Relaxed structures from a DFT study of Na on Zn's site at the Te core of the 30° Shockley partial in ZnTe (F-43m)

They can include metastable forms and reference structures, such as a clean host or a free molecule. Learned potentials proposed many of the starting structures, and made any amorphous part.

The defect in the dipole's cell (NaTe288Zn287, charge +1), relaxed in r2SCAN:
576
Lattice="23.1802 -21.2111 1.0321 21.8721 21.2111 -1.1864 0 0 17.2967" pbc="T T T"
Te 11.899 10.167 -0.567
Zn 14.401 11.018 -0.452
Zn 29.385 11.05 -0.526
Te 29.38 13.674 -0.484
Te 16.925 6.586 -0.391
Zn 19.419 7.471 -0.351
Zn 26.924 7.519 -0.41
Te 19.411 10.125 -0.381
Te 26.903 10.152 -0.428
Zn 21.905 11.013 -0.375
Te 14.426 13.683 -0.444
Zn 16.938 14.544 -0.364
Zn 24.417 14.554 -0.378
Zn 24.516 3.977 -0.264
Te 24.45 6.616 -0.348
Te 21.922 13.662 -0.349
Te 24.46 17.198 -0.298
Zn 19.514 18.096 -0.257
Te 27.23 -0.451 -0.058
Zn 22.219 0.438 -0.077
Zn 29.663 0.504 -0.075
Te 12.22 -0.586 -0.005
Zn 19.897 -3.096 0.097
Zn 27.427 -3.102 0.148
Te 17.42 -3.985 0.157
Te 32.582 -3.904 0.277
Zn 12.437 -3.149 0.347
Te 15.007 -7.522 0.351
Zn 32.565 -6.6 0.373
Zn 9.999 -6.669 0.582
Zn 35.124 -3.137 0.65
Te 9.973 -4.055 0.655
Te 40.176 -4.009 0.746
Zn 5.086 -3.123 0.842
Te 42.84 -0.459 0.918
Te 35.364 -0.448 0.948
Te 5.199 -0.482 1.02
Zn 40.375 0.451 0.964
Zn 2.749 0.464 1.055
Te 40.55 3.095 1.176
Zn 5.454 3.966 1.256
Zn 35.689 4.097 1.329
Te 35.677 6.706 1.401
Zn 33.168 0.73 1.539
Zn 8.116 7.531 1.451
Te 33.18 3.288 1.596
Zn 30.652 7.576 1.609
Te 30.649 10.194 1.621
Te 13.165 6.598 1.661
Te 28.191 6.645 1.747
Te 15.659 10.135 1.721
Zn 25.651 11.032 1.742
Zn 28.151 14.557 1.701
Zn 13.296 3.936 1.81
Zn 28.224 4.016 1.822
Te 20.698 6.605 1.821
Zn 15.656 7.471 1.756
Zn 23.183 7.494 1.811
Te 23.162 10.138 1.786
Zn 18.158 11.008 1.778
Te 18.182 13.665 1.799
Te 25.658 13.671 1.774
Zn 20.685 14.55 1.819
Te 10.931 2.89 1.858
Te 18.282 3.075 1.878
Te 25.78 3.086 1.907
Zn 20.765 3.958 1.902
Te 20.741 17.201 1.897
Zn 23.246 18.107 1.881
Te 15.977 -0.47 2.086
Te 23.491 -0.453 2.1
Te 30.964 -0.437 2.114
Zn 18.452 0.435 2.065
Zn 25.956 0.449 2.084
Zn 11.293 0.33 2.22
Te 26.101 -18.106 2.304
Zn 21.183 -17.21 2.309
Te 21.166 -3.977 2.268
Te 28.729 -3.961 2.337
Zn 16.155 -3.103 2.312
Zn 23.652 -3.098 2.259
Te 21.254 -14.566 2.385
Te 28.765 -14.579 2.395
Zn 23.764 -13.684 2.366
Te 23.778 -11.031 2.39
Zn 26.287 -10.157 2.411
Zn 18.785 -10.142 2.424
Te 18.75 -7.503 2.402
Te 26.269 -7.497 2.377
Zn 21.24 -6.622 2.355
Zn 28.772 -6.629 2.433
Zn 31.239 -3.115 2.388
Zn 16.309 -13.65 2.472
Te 16.29 -11.023 2.508
Te 31.291 -11.013 2.521
Zn 13.751 -6.666 2.526
Te 13.703 -4.042 2.481
Zn 33.808 -10.176 2.608
Te 33.825 -7.49 2.561
Zn 11.278 -10.164 2.672
Te 11.264 -7.544 2.714
Zn 36.346 -6.664 2.745
Te 36.398 -3.99 2.816
Zn 8.792 -3.11 2.87
Zn 38.936 -3.127 2.913
Te 6.307 -4.022 2.975
Te 8.875 -0.487 3.046
Te 39.099 -0.464 3.108
Zn 36.668 0.505 3.133
Zn 44.095 0.453 3.099
Te 1.513 -0.452 3.213
Zn 6.459 0.515 3.156
Te 6.807 3.131 3.413
Zn 39.353 4.014 3.352
Te 36.847 3.125 3.464
Zn 34.427 7.572 3.585
Zn 9.425 3.947 3.699
Te 9.356 6.608 3.653
Zn 31.883 4.125 3.776
Te 31.924 6.728 3.755
Zn 11.877 7.448 3.801
Te 11.882 10.132 3.759
Zn 29.388 11.051 3.8
Te 29.39 13.675 3.845
Te 16.946 6.609 3.938
Zn 26.925 7.519 3.914
Te 19.419 10.138 3.945
Te 26.906 10.153 3.896
Zn 14.388 10.997 3.872
Te 14.418 13.667 3.882
Zn 24.424 14.566 3.947
Te 14.599 3.065 4
Te 29.486 3.122 3.989
Te 24.45 6.616 3.976
Zn 19.437 7.488 3.977
Zn 21.913 11.023 3.951
Te 21.928 13.671 3.976
Zn 16.93 14.535 3.961
Te 24.474 17.212 4.026
Te 22.045 3.079 4.081
Zn 17.066 3.962 4.056
Zn 24.514 3.977 4.058
Zn 19.508 18.091 4.068
Te 19.738 -0.454 4.244
Zn 22.213 0.439 4.239
Zn 29.664 0.504 4.25
Te 27.231 -0.45 4.267
Zn 14.834 0.448 4.282
Te 24.933 -3.974 4.437
Zn 19.897 -3.095 4.418
Te 22.386 -18.11 4.471
Zn 24.894 -17.21 4.468
Te 24.999 -14.561 4.529
Zn 22.527 -10.15 4.548
Te 22.5 -7.5 4.52
Zn 24.998 -6.628 4.526
Te 17.42 -3.988 4.477
Zn 27.426 -3.101 4.472
Te 12.416 -0.545 4.485
Te 17.522 -14.562 4.619
Zn 20.024 -13.673 4.553
Zn 27.526 -13.699 4.551
Te 20.026 -11.03 4.581
Te 27.538 -11.033 4.582
Te 30.052 -7.478 4.617
Zn 17.49 -6.627 4.564
Te 32.581 -3.907 4.602
Zn 15.038 -10.156 4.682
Zn 30.047 -10.152 4.672
Te 15.009 -7.529 4.678
Zn 32.564 -6.604 4.698
Zn 12.47 -3.163 4.659
Te 12.538 -11.02 4.817
Zn 10.019 -6.688 4.902
Te 10.013 -4.071 4.973
Zn 35.122 -3.139 4.974
Te 40.17 -4.017 5.071
Zn 5.101 -3.092 5.149
Te 42.827 -0.463 5.241
Te 5.258 -0.442 5.322
Te 35.364 -0.45 5.272
Zn 10.075 0.385 5.341
Zn 40.365 0.452 5.288
Zn 2.782 0.465 5.384
Te 40.542 3.095 5.503
Zn 5.549 3.975 5.586
Zn 35.687 4.095 5.651
Te 35.677 6.704 5.725
Zn 8.124 7.454 5.826
Zn 33.168 0.73 5.863
Te 10.597 2.984 5.879
Te 33.178 3.288 5.919
Zn 30.653 7.575 5.934
Te 30.651 10.193 5.946
Te 13.129 6.534 5.994
Te 15.642 10.106 6.045
Zn 28.146 14.56 6.022
Zn 13.151 3.844 6.058
Zn 28.224 4.016 6.145
Te 20.708 6.61 6.148
Te 28.191 6.646 6.071
Zn 15.632 7.436 6.082
Zn 23.191 7.498 6.137
Te 23.166 10.141 6.111
Zn 18.144 10.993 6.103
Zn 25.653 11.032 6.066
Te 18.175 13.653 6.123
Te 25.656 13.671 6.097
Zn 20.679 14.544 6.143
Te 18.327 3.072 6.234
Te 25.78 3.087 6.23
Zn 20.8 3.966 6.243
Te 20.739 17.197 6.219
Zn 23.244 18.106 6.201
Te 23.487 -0.452 6.42
Te 30.964 -0.437 6.439
Zn 18.517 0.433 6.413
Zn 25.953 0.45 6.406
Te 16.059 -0.478 6.457
Te 26.178 -18.101 6.6
Zn 21.171 -17.206 6.638
Te 21.167 -3.976 6.589
Zn 16.167 -3.119 6.643
Zn 23.652 -3.096 6.582
Te 21.249 -14.563 6.708
Te 28.766 -14.579 6.728
Zn 23.757 -13.675 6.688
Te 23.772 -11.024 6.714
Zn 26.279 -10.154 6.732
Zn 18.785 -10.141 6.748
Te 18.749 -7.502 6.725
Te 26.266 -7.495 6.699
Zn 21.24 -6.622 6.677
Te 28.727 -3.957 6.661
Zn 31.238 -3.116 6.712
Zn 16.309 -13.653 6.796
Te 31.302 -11.071 6.839
Te 16.291 -11.027 6.831
Zn 28.768 -6.623 6.757
Te 13.712 -4.042 6.818
Zn 33.805 -10.188 6.934
Te 33.821 -7.503 6.884
Zn 13.758 -6.663 6.853
Zn 11.28 -10.161 7
Te 11.268 -7.541 7.048
Zn 36.342 -6.671 7.069
Te 36.395 -3.997 7.14
Zn 8.787 -3.151 7.147
Zn 38.932 -3.131 7.236
Te 6.294 -4.019 7.292
Te 8.937 -0.569 7.443
Te 39.096 -0.467 7.433
Zn 44.088 0.457 7.409
Te 1.504 -0.45 7.518
Zn 6.505 0.441 7.53
Zn 36.666 0.503 7.458
Zn 39.343 4.015 7.675
Te 6.772 3.076 7.779
Te 36.84 3.124 7.788
Zn 34.428 7.569 7.909
Zn 9.356 3.819 8.022
Te 9.361 6.526 8.012
Zn 31.884 4.124 8.102
Te 31.924 6.727 8.08
Zn 11.864 7.434 8.134
Te 11.876 10.117 8.082
Zn 29.388 11.049 8.123
Zn 26.928 7.52 8.239
Te 26.906 10.153 8.22
Zn 14.383 10.989 8.196
Te 14.415 13.66 8.205
Te 29.386 13.673 8.164
Te 14.49 3.031 8.271
Te 29.486 3.123 8.314
Zn 16.983 3.933 8.346
Te 16.928 6.587 8.26
Te 24.454 6.618 8.302
Zn 19.424 7.472 8.299
Te 19.41 10.125 8.268
Zn 21.906 11.015 8.274
Te 21.923 13.664 8.299
Zn 16.927 14.532 8.284
Zn 24.419 14.559 8.27
Te 24.465 17.205 8.347
Te 22.065 3.078 8.415
Zn 24.529 3.98 8.388
Zn 19.508 18.091 8.389
Te 12.268 -0.585 8.61
Te 19.768 -0.46 8.59
Te 27.228 -0.448 8.591
Zn 14.707 0.392 8.555
Zn 22.236 0.438 8.575
Zn 29.662 0.505 8.573
Zn 19.908 -3.102 8.747
Te 22.407 -18.107 8.778
Zn 24.928 -17.209 8.76
Te 24.996 -14.559 8.844
Te 22.498 -7.496 8.845
Zn 24.996 -6.626 8.85
Te 17.433 -3.993 8.808
Te 24.931 -3.972 8.761
Zn 27.423 -3.098 8.796
Te 17.52 -14.561 8.945
Zn 20.02 -13.669 8.878
Zn 27.514 -13.687 8.88
Te 20.024 -11.027 8.906
Te 27.536 -11.026 8.9
Zn 22.523 -10.145 8.874
Te 30.053 -7.485 8.931
Zn 17.496 -6.632 8.893
Te 32.58 -3.911 8.925
Zn 15.041 -10.162 9.007
Zn 30.05 -10.16 8.976
Te 15.016 -7.535 9.002
Zn 32.563 -6.607 9.021
Zn 12.451 -3.151 9.002
Te 12.541 -11.024 9.142
Zn 10.009 -6.679 9.233
Te 9.988 -4.065 9.306
Zn 35.122 -3.141 9.299
Te 40.169 -4.019 9.394
Zn 5.089 -3.101 9.48
Te 5.198 -0.45 9.641
Te 35.363 -0.452 9.597
Te 42.834 -0.462 9.561
Zn 40.369 0.45 9.61
Zn 2.739 0.472 9.693
Te 40.541 3.094 9.817
Zn 5.508 3.985 9.929
Zn 35.687 4.096 9.979
Te 35.677 6.705 10.051
Zn 8.103 7.486 10.132
Zn 33.168 0.729 10.188
Te 10.694 3.002 10.217
Te 33.179 3.287 10.245
Te 13.152 6.586 10.324
Zn 30.654 7.576 10.259
Te 30.65 10.194 10.271
Zn 28.15 14.561 10.342
Zn 13.18 3.922 10.385
Te 28.192 6.646 10.397
Zn 15.654 7.461 10.409
Te 15.65 10.123 10.37
Te 23.163 10.139 10.434
Zn 18.151 11.001 10.426
Zn 25.651 11.033 10.39
Te 18.177 13.659 10.446
Te 25.657 13.672 10.421
Te 18.294 3.07 10.527
Zn 28.228 4.017 10.473
Te 20.699 6.605 10.47
Zn 23.185 7.495 10.46
Zn 20.68 14.547 10.467
Te 20.737 17.199 10.542
Zn 23.241 18.106 10.523
Te 25.785 3.087 10.56
Zn 20.775 3.959 10.552
Te 16.003 -0.477 10.744
Zn 11.151 0.384 10.716
Zn 18.473 0.43 10.716
Zn 25.959 0.45 10.736
Te 23.496 -0.453 10.755
Te 30.963 -0.437 10.762
Te 26.148 -18.097 10.921
Zn 21.169 -17.206 10.939
Te 21.17 -3.978 10.922
Zn 23.655 -3.099 10.91
Te 21.249 -14.563 11.028
Te 28.752 -14.568 11.045
Zn 23.757 -13.674 11.01
Te 23.773 -11.023 11.035
Te 26.266 -7.493 11.021
Zn 21.242 -6.623 11.007
Te 28.727 -3.959 10.982
Zn 16.167 -3.111 10.962
Zn 31.238 -3.115 11.034
Zn 16.309 -13.652 11.123
Te 31.296 -11.051 11.149
Zn 26.28 -10.152 11.056
Zn 18.785 -10.142 11.076
Te 18.751 -7.504 11.055
Zn 28.77 -6.626 11.074
Te 13.718 -4.055 11.124
Te 16.291 -11.025 11.16
Te 33.823 -7.503 11.206
Zn 13.758 -6.677 11.173
Zn 11.28 -10.167 11.323
Zn 33.806 -10.189 11.26
Te 11.269 -7.548 11.367
Zn 36.343 -6.672 11.393
Te 36.397 -3.997 11.463
Zn 8.793 -3.116 11.505
Te 6.304 -4.018 11.611
Zn 38.934 -3.131 11.56
Te 8.844 -0.489 11.688
Zn 44.089 0.452 11.738
Te 1.508 -0.452 11.849
Te 39.1 -0.467 11.756
Zn 6.432 0.522 11.8
Zn 36.669 0.504 11.781
Zn 39.353 4.013 11.999
Te 6.766 3.132 12.088
Te 36.848 3.125 12.112
Zn 34.428 7.572 12.236
Zn 9.374 3.965 12.285
Te 9.34 6.625 12.317
Zn 31.886 4.126 12.428
Te 31.925 6.728 12.405
Te 11.88 10.134 12.411
Zn 29.388 11.056 12.447
Zn 11.865 7.451 12.471
Te 26.906 10.155 12.544
Zn 14.387 10.996 12.526
Te 14.418 13.666 12.53
Te 29.388 13.682 12.489
Te 14.537 3.064 12.574
Te 29.489 3.122 12.64
Te 16.936 6.603 12.588
Te 24.45 6.617 12.625
Zn 19.429 7.482 12.625
Zn 26.925 7.52 12.562
Te 19.414 10.132 12.592
Zn 21.908 11.018 12.598
Te 21.923 13.666 12.623
Zn 16.93 14.534 12.61
Zn 24.418 14.559 12.594
Te 22.046 3.078 12.732
Zn 17.017 3.954 12.667
Zn 24.515 3.977 12.709
Te 24.462 17.204 12.67
Zn 19.509 18.091 12.716
Te 19.738 -0.454 12.903
Te 27.233 -0.45 12.918
Zn 22.213 0.438 12.893
Zn 14.802 0.45 12.91
Zn 29.666 0.504 12.9
Te 12.388 -0.536 12.983
Te 22.372 -18.11 13.092
Zn 24.873 -17.203 13.065
Te 17.422 -3.987 13.133
Te 24.934 -3.974 13.089
Zn 19.898 -3.095 13.071
Zn 27.427 -3.102 13.121
Te 24.993 -14.556 13.166
Zn 20.024 -13.673 13.202
Zn 27.518 -13.685 13.215
Te 20.028 -11.03 13.232
Te 27.535 -11.022 13.222
Zn 22.528 -10.15 13.201
Te 22.502 -7.501 13.172
Zn 17.491 -6.627 13.217
Zn 24.999 -6.628 13.176
Te 32.582 -3.906 13.247
Te 17.523 -14.562 13.269
Zn 15.039 -10.156 13.335
Zn 30.048 -10.148 13.298
Te 15.011 -7.528 13.331
Te 30.052 -7.475 13.251
Zn 32.564 -6.601 13.343
Zn 12.461 -3.144 13.274
Te 12.539 -11.02 13.469
Zn 10.017 -6.678 13.549
Te 10.009 -4.06 13.617
Zn 35.123 -3.138 13.621
Te 40.171 -4.017 13.719
Zn 5.087 -3.112 13.789
Te 5.232 -0.471 13.948
Te 42.833 -0.462 13.888
Te 35.366 -0.449 13.921
Zn 10.125 0.437 13.946
Zn 40.369 0.451 13.935
Zn 2.766 0.464 14.026
Te 40.546 3.095 14.147
Zn 5.42 3.988 14.211
Zn 35.692 4.095 14.301
Te 10.604 2.985 14.364
Te 35.679 6.704 14.375
Zn 33.171 0.73 14.513
Zn 8.121 7.513 14.501
Te 33.182 3.288 14.57
Zn 13.098 3.829 14.646
Te 13.12 6.535 14.648
Zn 30.652 7.578 14.582
Te 30.65 10.196 14.593
Te 28.191 6.646 14.72
Zn 15.616 7.434 14.732
Te 15.644 10.108 14.695
Zn 25.651 11.032 14.714
Te 25.656 13.671 14.744
Zn 28.146 14.567 14.669
Zn 28.223 4.016 14.795
Te 20.702 6.607 14.795
Zn 23.186 7.496 14.785
Te 23.164 10.139 14.758
Zn 18.145 10.993 14.751
Te 18.176 13.654 14.771
Zn 20.679 14.544 14.791
Te 18.294 3.074 14.857
Te 25.779 3.086 14.88
Zn 20.774 3.962 14.881
Te 20.739 17.197 14.868
Zn 23.244 18.105 14.851
Te 16.02 -0.466 15.096
Te 23.485 -0.453 15.073
Te 30.967 -0.437 15.088
Zn 18.484 0.437 15.057
Zn 25.952 0.448 15.057
Te 26.083 -18.102 15.21
Te 21.166 -3.977 15.242
Zn 23.652 -3.097 15.233
Zn 21.178 -17.209 15.278
Zn 23.761 -13.681 15.338
Te 26.27 -7.495 15.348
Zn 21.241 -6.622 15.329
Te 28.73 -3.959 15.308
Zn 16.151 -3.107 15.287
Te 21.252 -14.565 15.355
Te 28.761 -14.567 15.37
Zn 16.311 -13.652 15.447
Te 23.778 -11.029 15.362
Zn 26.285 -10.155 15.384
Zn 18.787 -10.141 15.399
Te 18.75 -7.502 15.377
Zn 28.773 -6.627 15.4
Te 13.694 -4.023 15.45
Zn 31.24 -3.115 15.359
Te 16.292 -11.025 15.483
Te 31.292 -11.022 15.471
Te 33.824 -7.488 15.53
Zn 13.749 -6.646 15.496
Zn 11.278 -10.155 15.649
Zn 33.805 -10.171 15.586
Te 11.263 -7.534 15.696
Zn 36.345 -6.662 15.717
Te 36.399 -3.989 15.787
Zn 8.786 -3.12 15.792
Te 6.294 -4.013 15.937
Zn 38.936 -3.127 15.885
Te 8.923 -0.53 16.035
Te 39.102 -0.464 16.082
Zn 36.671 0.505 16.106
Zn 44.093 0.455 16.061
Te 1.509 -0.453 16.172
Zn 6.42 0.43 16.169
Zn 39.354 4.013 16.326
Te 6.503 3.017 16.358
Te 36.848 3.126 16.437
Te 9.365 6.668 16.646
Zn 34.428 7.572 16.557
Zn 31.884 4.126 16.75
Te 31.924 6.729 16.728
Zn 11.843 7.491 16.771
Te 14.47 3.048 16.9
Na 9.292 3.691 16.887
Te 29.486 3.123 16.962
Zn 16.962 3.928 16.981
Te 22.049 3.078 17.056
Te 19.748 -0.454 17.233
Zn 14.658 0.415 17.192
Te 22.394 -18.11 17.43
Zn 24.913 -17.216 17.417
Te 24.933 -3.975 17.411
Te 24.999 -14.565 17.495
Zn 20.026 -13.674 17.528
Zn 27.521 -13.693 17.531
Zn 22.53 -10.151 17.525
Te 22.502 -7.501 17.495
Zn 17.49 -6.625 17.54
Zn 25 -6.629 17.5
Te 17.524 -14.562 17.594
Te 20.029 -11.03 17.555
Te 27.54 -11.027 17.551
Zn 30.051 -10.148 17.628
Te 30.054 -7.474 17.581
Zn 15.038 -10.151 17.655
Te 12.54 -11.02 17.789
